{"compound": "MoNi3", "space_group": "Pmmn", "system": "-2.4% biaxial strain in the (010) plane", "method": "SOGGA11", "density of electronic states g(E) within roughly 0.2 eV on either side of the Fermi level [states/eV per atom]": 0.988}
{"compound": "trigonal MnCo", "space_group": "P3m1", "method": "TPSS", "density of electronic states g(E) within roughly 0.2 eV on either side of the Fermi level [states/eV per atom]": 1.177, "average Fermi velocity [10⁵ m/s]": 2.742, "near-EF spin polarization [%]": -11.88, "largest atomic spin magnetic moment [μ_B]": 1.508}
{"compound": "1T-tantalum disulfide", "method": "DFT (LDA)", "density of electronic states g(E) within roughly 0.2 eV on either side of the Fermi level [states/eV per atom]": 0.457, "average Fermi velocity [10⁵ m/s]": 5.725}
{"compound": "monoclinic ordered Y2Si2.5Ge0.5", "space_group": "C2/m", "system": "+1% [001] uniaxial strain, lateral dimensions fixed", "method": "DFT-PBEsol", "density of electronic states g(E) within roughly 0.2 eV on either side of the Fermi level [states/eV per atom]": 0.275, "strain energy per atom [meV atom⁻¹]": 0.880, "uniaxial normal stress (compression negative) [GPa]": 1.470}